DFT results

Within r2SCAN, interstitial H at the Σ5 (310)[001] symmetric tilt grain boundary in bcc Mo (one H atom per 0.31 nm² of boundary, pulled along its normal at 0 K with the lateral lattice held, 52-site bicrystal 5.2 Å across at its narrowest with boundaries 13 Å apart, strain counted from the clean bicrystal's length) is found to have a distance between the H-Mo neighbours that the load stretches most (at the highest stress) of 3.12 Å, a radius of the largest void, to the nearest nucleus (at the highest stress) of 2.2 Å and a largest lateral slip between neighbouring atoms (at the highest stress) of 0.2 Å.